First-principles data

formula  symmetry  case  functional  remark  result
the gas-phase reaction Ba(OtBu)2 → Ba(OH)(OtBu) + Me2C=CH2  -  -  ωB97M-V//PBE0-D3(BJ)  not checked against measurements  reaction enthalpy at 298 K 63.5 kJ mol⁻¹; free energy change ΔG for the reaction at 298 K, 1 bar 12 kJ mol⁻¹; free energy change ΔG for the reaction at 500 K, 1 bar -26 kJ mol⁻¹; free energy change ΔG for the reaction at 700 K, 1 bar -64 kJ mol⁻¹
bare RuAl(110)  -  C atom (bonded to 2 H and O, and to 2 Ru of the surface) of intact adsorbed HCHO, coverage 1.00 per nm²  RPBE ΔSCF on r²SCAN+rVV10 geometries  its lab check passed, but had no case like this  C 1s binding energy (referenced to the Fermi level, calibrated to one measured line) 285.59 eV
Al(CH3)2Cl adsorbed on Al-terminated γ-TiAl(110)  -  -  rev-vdW-DF2  this method missed its lab check on binding energies  adsorption free energy in the harmonic approximation at 200 °C and 10 Pa 0.08 eV; adsorption free energy in the harmonic approximation at 300 °C and 10 Pa 0.35 eV; adsorption free energy in the harmonic approximation at 400 °C and 10 Pa 0.63 eV
two-atom system of uncharged Al and Ta in free space  -  lowest state found, referenced to the free atoms  scalar-relativistic ωB97M-V  not checked against measurements; lacks spin-orbit coupling, which matters here  interaction energy at a separation of 0.9 Å 176.5 eV; interaction energy at a separation of 1 Å 115.4 eV; interaction energy at a separation of 1.1 Å 74.62 eV; interaction energy at a separation of 1.2 Å 48.54 eV; interaction energy at a separation of 1.3 Å 31.79 eV; interaction energy at a separation of 1.4 Å 20.94 eV
the aqueous oxidation of the Si-Si bond of SiH(OSiH3)2-SiH3 (a cluster model of silicon's native oxide) by HO2⁻  -  3 further explicit waters, etchant at 1 mol/L, multistep oxidation  ωB97M-V/C-PCM//B3LYP-D4  this method missed its lab check  ΔG‡(25 °C, largest rise from reactants or any earlier minimum) 37.7 kJ mol⁻¹; log10(k_Eyring/s⁻¹) per bond at 25 °C with 1 mol/L etchant 6.2
low quartz (SiO₂)  -  vacancy–P defect pair (VO–PSi), charge 0, spin 1/2, about C1 symmetry, nucleus: O with 2 Si at 1.61 to 1.64 Å, 1.64 Å from the atom with the most spin, the lower in isotropic coupling's size of 2 such  HSE06 hybrid DFT  -  oxygen-17 hyperfine interaction tensor eigenvalue closest to zero -36.1 MHz; ¹⁷O HFC principal value A_ii (second largest in magnitude) -36.5 MHz; ¹⁷O A-tensor eigenvalue of largest magnitude -44.3 MHz; core spin-polarisation contribution to A_iso(¹⁷O) 0.86 MHz
amorphous Ga-Zn oxide (Ga:Zn = 1:5)  -  Zn atom (bonded to 4 O; 3.18 Å from the defect) at interstitial H (charge +1; as a hydroxyl; nearest metals Zn at 2.3 Å, Zn at 2.4 Å, Zn at 2.5 Å, Zn at 2.7 Å and Zn at 2.7 Å)  r2SCAN meta-GGA  such values missed their lab check; a learned potential made the glass; includes a lasting rearrangement of the glass  ⁶⁷Zn quadrupolar coupling constant C_Q 16.0 MHz; electric-field-gradient (EFG) asymmetry η 0.40
hafnon (HfSiO₄)  -  vacancy on the Si sublattice (VSi), charge -2, spin 1, about C2 symmetry, nucleus: Hf with 8 O at 1.98 to 2.42 Å, 2.13 Å from the atom with the most spin, mean of 2 alike  r²SCAN on HSE06 geometries  this charge is never the stable one; the isotropic part lacks core polarization  ¹⁷⁷Hf Fermi contact hyperfine interaction -0.61 MHz; b(¹⁷⁷Hf) in A∥ = a + 2b 0.69 MHz
N at the Σ5 (310)[001] symmetric tilt grain boundary in fcc Cu  -  interstitial occupancy, solute areal density of 2.47×10¹⁴ cm⁻²  r²SCAN + Landauer transport  this method missed its lab check on pure metals' clean boundaries; may not be converged  Δγ_GB (specific resistance change from the clean GB) 0.398 fΩ m²; specific resistance 0.550 fΩ m²; electron reflection coefficient R (mean) 38.6 %; Landauer conductance divided by cross-sectional area 0.7019 ×10¹⁵ S/m²
bixbyite In₂O₃  Ia3̄, cubic  Mg interstitial (Mgᵢ), defect charge of +2  GGA-PBEsol  -  interatomic separation r(Mg-O) for the 3 O atoms closest to Mg 2.10 angstrom; k_stretch(Mg–O) for the 3 nearest O atoms 1.7 eV/Å²; distance from Mg to each of its 4th through 6th closest O neighbors 2.23 angstrom; radial spring constant between magnesium and the 4th to 6th closest oxygen atoms -0.4 eV/Å²; d_NN(Mg–In) 2.64 angstrom; radial force constant of the shortest Mg–In pair 5.6 eV/Å²
amorphous InGaZnO_x (In/Ga/Zn molar ratio 3/2/1)  -  O atom (bonded to 3 In; 2.86 Å from the defect) at an O vacancy holding one H (charge -1; as H on metal; the missing O was bonded to 3 In and 1 Ga; nearest metals Ga at 1.6 Å, In at 1.7 Å, In at 2.3 Å, In at 2.5 Å and Ga at 3.7 Å)  HSE06 on r²SCAN geometries  such values missed their lab check; a learned potential made the glass; it may ionize in a larger cell; metals trap two of the electrons, and in HSE06 such forms are almost never as stable as charge +1  C_Q(¹⁷O) 6.02 MHz
bare C54-TiSi2(001)  -  etch step SF6(g) → 3 F (each on 1 Ti) + SF3 (on 1 Si) (SF6 breaking its S-F bond), 1.57 nm² supercell  r²SCAN+rVV10  not checked against measurements; the surface is metastable, as it has a lower form  energy of the product relative to the separated reactants -6.71 eV